Computed values

Calculations on c-BN with r²SCAN yield a density of 3.50 g/cm³ and a cohesive energy of 6.81 eV/atom. Measurements on BN (F-43m) find a density of 3.48 g/cm³ (cubic (β)) and a cohesive energy of 6.8 eV per atom (zincblende).